Simulation summary

Formula	Space group	System	Method	Computed energy gap [eV]	expt.
Zr₂S₃Se	Fmm2	at 8 GPa	rVV10	0.00	-
Al₃B₂P₅	I4̄m2	on the lattice of Al3B2As5	B1WC	1.73	-
Ta₃Ru₃AgAl	Pmm2	on the lattice of Mo3Ru3AgAl	HSE	0.00	-
Pb₆SnS₃Se₄	Cm	-	HSE	0.45	-
C₁₂H₁₄Ru	P2₁2₁2₁	-	rVV10	2.87	-
TaTi₂S₂Se₄	Cm	-	HSEsol	0.00	-
Pd₈SbP₂	C2/m	-1.5% biaxial strain in the (100) plane	r2SCAN+SOC	0.00	-
Cd₃Pb₅O₈	Cm	-	HSE	2.44	-
Cd₄SSe₂Te	Amm2	at 8 GPa	LC-ωPBE	5.85	-
Au₃AgIn₃Sb₂	I4̄m2	-3% biaxial strain in the (110) plane, other dimensions held	HSE	0.00	-
Y₂S₃	P3̄m1	-	LDA+SOC	1.50	Y2S3 (monoclinic, P21/m): band gap = 2.58 eV
Cr₃C₂	P4/mbm	+1.5% biaxial strain in the (110) plane, other dimensions held	GGA-PBEsol	0.00	unstrained Cr3C2 (Pnma): band gap = 0 eV (metallic, no gap)
Cd₃BN₃	P4/mmm	-	OFR2	0.00	-
Bi2Si3O9	P63/m	-2.4% uniaxial strain along [1-100]	HSE	4.99	-
LiBGeO4	I-4	-0.5% biaxial strain in the (110) plane	HSE06@PBE	6.70	-
C₂P₄O₄Se₃	C2/c	-	HSE06+D3	1.46	-
Zr3SiO8	I-42m	-	GGA-PBEsol	3.99	-
C₇H₁₁NO₅	P1̄	+2% uniaxial strain along [010], other dimensions held	r2SCAN+D3(BJ)	2.99	-
Pd₆Te₅S	R32	-	PBEsol+DMFT	0.00	-
SrAgAl	P6̄2m	-	HSE	0.00	-
Sr₃PtAl₂InSi₂	Amm2	-	r²SCAN	0.00	-
Sn₂S₃Se	P1̄	-	PBEsol0	2.19	-
BaNi₄InO₇	F4̄3m	spins tetrahedral	WC	0.00	-
CS₂	Cmce	-	HSE06+D3	4.28	-
Ta2O5	Pbam	-1% uniaxial strain along [100]	HSE06@PBE	4.88	unstrained Ta2O5 (phase not stated): band gap = 3.9 eV
MgIn₂SnN₄	I4̄2m	on the lattice of MgIn2GeN4	M06-SX	2.05	-
Hf₂RuPdP₂	Fdd2	-	LAK	1.30	-
1T-VTe₂	-	spins ferromagnetic	LDA	0.00	-
CsInTlBi	R3m	-	MS2	0.00	-
SrSc₂S₃O	Cmc2₁	-	DD-RSH-CAM	2.32	-
La₂Pd	R3̄m	-	vdW-DF-C09	0.00	-
Al2CS	I-42d	-	PBEsol+D3	1.51	-